Simulation summary

The (11-20) surface of InGaNAs (P3m1) (7.6 Å film) was studied in DFT-LDA (remark: doubtful: it includes the strain energy of another functional's geometry), where its γ_surf equals 0.6 J m-2.
Within PBE+D3(BJ), trigonal ZrPI (P3m1, trigonal) (remark: without LO-TO splitting) is found to have a highest Γ-point phonon frequency of 320 cm^-1.